When ZrTa₃AlC₅ (R3m) (under uniaxial strain of -2.25% in the [0001] direction, other dimensions fixed) is calculated with MACE-MPA-0 (machine-learned potential), the energy relative to the unstrained cell is 10.02 meV/atom and the uniaxial stress, positive in tension is -12.72 GPa. When MoRu₄ (P-6m2) (-2% biaxial strain parallel to (0001)) is calculated with PET-OMat-S (machine-learned potential), the energy relative to the unstrained cell is 20.61 meV/atom and the mean in-plane stress, positive in tension is -12.37 GPa. When wurtzite copper(I) chloride (P6₃mc) (uniaxially strained by -1.6% along [1-100]) is calculated with r2SCANh (remark: doubtful: it includes the strain energy of another functional's geometry), the energy relative to the unstrained cell is -0.053 meV/atom. When CrGa₄ (C2/m) (+2% biaxial strain parallel to (001)) is calculated with PET-OMat-S (machine-learned potential) (remark: doubtful: it relaxed to a cell whose proportions differ from the given one's by over 8%), the energy relative to the unstrained cell is 5.528 meV/atom and the mean in-plane stress, positive in tension is 2.449 GPa. We ran GFN1-xTB (tight binding) on Ge₃Si₇ (Cm) (+1.5% shear, axes [001] and [010]) and found that its energy relative to the unstrained cell is 0.612 meV/atom and its shear stress is 0.578 GPa. We ran EDIP (force field) on 2H-silicon (+4.5% biaxial strain parallel to (0001)) and found that its energy relative to the unstrained cell is 53.38 meV/atom and its mean in-plane stress, positive in tension is 9.088 GPa. When Ga5AlAs6 (R3) (+2.4% biaxial strain in the (0001) plane) is calculated with r2SCAN meta-GGA, the energy relative to the unstrained cell is 13.67 meV/atom and the mean in-plane stress, positive in tension is 3.832 GPa. When Pb₂Sn₂SeSTe₂ (Pm) (-0.5% biaxial strain parallel to (001)) is calculated with DFT (PBE), the energy relative to the unstrained cell is 0.323 meV/atom and the mean in-plane stress, positive in tension is -0.324 GPa. We ran LAK on Pb₂SSe (P4/mmm) (uniaxially strained by +1% along [001]) and found that its energy relative to the unstrained cell is 0.943 meV/atom and its uniaxial stress, positive in tension is 1.019 GPa. When ScIn₃Al₂N₆ (P3m1) (uniaxially strained by +1.5% along [0001]) is calculated with PET-OMAD-S (machine-learned potential), the energy relative to the unstrained cell is 2.048 meV/atom and the uniaxial stress, positive in tension is 3.223 GPa. When a sheet of HfS₂ (hafnium disulfide) (uniaxial strain of -1% parallel to the shortest primitive vector) is calculated with RPBE, the energy relative to the unstrained cell is 1.172 meV/atom and the uniaxial stress, positive in tension is -0.776 N/m. When TaNbN₂ (P321) (uniaxially strained by -0.75% along [1-100]) is calculated with SevenNet-l3i5 (machine-learned potential), the energy relative to the unstrained cell is 0.498 meV/atom and the uniaxial stress, positive in tension is -1.839 GPa. We ran rigid-ion Morse (force field) on Ba3Ti2ZrO9 (Cmmm) (-2.4% biaxial strain in the (001) plane, other dimensions held) and found that its energy relative to the unstrained cell is 20.68 meV/atom and its mean in-plane stress, positive in tension is -10.98 GPa. When In₂AlGaO₆ (R3) (-2% biaxial strain parallel to (0001)) is calculated with SevenNet-0 (machine-learned potential), the energy relative to the unstrained cell is 10.31 meV/atom and the mean in-plane stress, positive in tension is -7.591 GPa. When h-magnesium oxide (-2.4% biaxial strain parallel to (11-20)) is calculated with SCAN, the energy relative to the unstrained cell is 8.597 meV/atom and the mean in-plane stress, positive in tension is -4.996 GPa. When MnHg2Ga2 (Fmmm) (-3.6% biaxial strain in the (001) plane, other dimensions held) is calculated with MACE-MPA-0 (machine-learned potential) (remark: not the ground state), the energy relative to the unstrained cell is 26.00 meV/atom and the mean in-plane stress, positive in tension is -5.989 GPa. When Zr2Br3Cl5 (P1) (+1% biaxial strain in the (001) plane) is calculated with PBE+D3(BJ), the energy relative to the unstrained cell is 0.294 meV/atom and the mean in-plane stress, positive in tension is 0.239 GPa. When cubic diamond (carbon) ((111) biaxial strain, ε_∥ = +1.5%, ε_⊥ = 0) is calculated with AIREBO (force field), the energy relative to the unstrained cell is 10.62 meV/atom and the mean in-plane stress, positive in tension is 19.37 GPa. We ran MACE-MPA-0 (machine-learned potential) on Sr₂ZrRuO₆ (I4/m) (uniaxially strained by +1% along [100]) and found that its energy relative to the unstrained cell is 0.642 meV/atom and its uniaxial stress, positive in tension is 1.534 GPa. When Cu2ZnSnS4 (I-4) (+1% uniaxial strain along [001]) is calculated with PET-OMat-S (machine-learned potential), the energy relative to the unstrained cell is 0.299 meV/atom and the uniaxial stress, positive in tension is 0.481 GPa. When SiGe (R-3m) ((0001) biaxial strain, ε_∥ = +1%, ε_⊥ = 0) is calculated with Tersoff (force field), the energy relative to the unstrained cell is 2.833 meV/atom and the mean in-plane stress, positive in tension is 2.088 GPa. When a sheet of Ga₂TeSe (biaxially strained in plane by +1%) is calculated with DFT (PBEsol), the energy relative to the unstrained cell is 1.174 meV/atom and the mean in-plane stress, positive in tension is 0.887 N/m. When In₆P₅As (C222) (-2.4% biaxial strain parallel to (001)) is calculated with GFN1-xTB (tight binding), the energy relative to the unstrained cell is 7.282 meV/atom and the mean in-plane stress, positive in tension is -1.833 GPa. When FeCdIn8 (C222) (+1.8% shear strain between [010] and [100]) is calculated with MACE-MPA-0 (machine-learned potential), the energy relative to the unstrained cell is 0.104 meV/atom and the shear stress is 0.071 GPa. When SnGeO₄ (P2/c) (-2.4% biaxial strain parallel to (100)) is calculated with DFT (PBEsol), the energy relative to the unstrained cell is 12.31 meV/atom and the mean in-plane stress, positive in tension is -7.997 GPa. When Ta₃Nb₂VN₆ (Pm) (-3% biaxial strain parallel to (100)) is calculated with PET-OMat-S (machine-learned potential), the energy relative to the unstrained cell is 42.36 meV/atom and the mean in-plane stress, positive in tension is -22.41 GPa. We ran rev-vdW-DF2 on a sheet of Hf₃TiSe₈ (uniaxial strain of +1% in the sheet plane, transverse to the shortest primitive vector) and found that its energy relative to the unstrained cell is 0.834 meV/atom and its uniaxial stress, positive in tension is 0.701 N/m. When In2TeS (Fmmm) (+1% biaxial strain in the (001) plane) is calculated with rSCAN, the energy relative to the unstrained cell is 0.968 meV/atom and the mean in-plane stress, positive in tension is 0.524 GPa. We ran PET-MAD-S 1.6 (machine-learned potential) on Hf2SnGeO8 (Cmmm) (+1.5% biaxial strain in the (010) plane, other dimensions held) and found that its energy relative to the unstrained cell is 10.11 meV/atom and its mean in-plane stress, positive in tension is 8.970 GPa. When InAlO₃ (R32) (uniaxially strained by +3% along [1-100]) is calculated with SevenNet-0 (machine-learned potential), the energy relative to the unstrained cell is 6.038 meV/atom and the uniaxial stress, positive in tension is 5.831 GPa. When rutile tungsten dioxide (P4₂/mnm) (-1.2% biaxial strain parallel to (001)) is calculated with DFT (PBEsol), the energy relative to the unstrained cell is 7.212 meV/atom and the mean in-plane stress, positive in tension is -8.462 GPa. When Al₂CS (R3m) (-3.6% biaxial strain parallel to (0001)) is calculated with MACE-MPA-0 (machine-learned potential), the energy relative to the unstrained cell is 41.69 meV/atom and the mean in-plane stress, positive in tension is -12.90 GPa.